1. Cs2K4WO6 in P-3m1: DFT-r2SCAN volume 21.1 Å³/atom